Calculated properties

r2SCAN+rVV10 gives LaCo (R-3m) a La 5d partial density of states at the Fermi level per eV per La atom of 0.84, a La 4f partial density of states at the Fermi level per eV per La atom of 0.081 and a Co 3d partial density of states at the Fermi level per eV per Co atom of 0.35.
r2SCAN meta-GGA predicts that ThCr2Si2-type BaNi2As2 has a Ba 5d partial density of states at the Fermi level per eV per Ba atom of 0.53, a Ni 3d partial density of states at the Fermi level per eV per Ni atom of 0.81, an As 4s partial density of states at the Fermi level per eV per As atom of 0.029 and an As 4p partial density of states at the Fermi level per eV per As atom of 0.54.